HgCd₄S₅ (I4̄) (temperature: 600, bands: hse06, doping: 21) was studied in Boltzmann transport at a constant relaxation time (r2SCAN's bands fitted to HSE06's, with spin-orbit coupling), where its peak thermoelectric power factor (PF) for electrons at 600 K with a constant relaxation time of 10 fs equals 4.3 μW/(cm K²), its peak thermoelectric power factor (PF) for electrons along the most favorable axis at 600 K with a constant relaxation time of 10 fs equals 4.3 μW/(cm K²), its peak σS² along the most favorable axis relative to σS² along the least favorable axis at equal n-type doping (600 K) equals 1.0, its Seebeck coefficient at 600 K and a hole concentration of 10²¹ cm⁻³ in the constant relaxation time approximation equals 115.4 μV/K, its hole conductivity effective mass at p = 10²¹ cm⁻³ and 600 K equals 0.89 m₀ and its p-type Fermi surface complexity factor Nv*K* (10²¹ cm⁻³, 600 K) equals 3.7.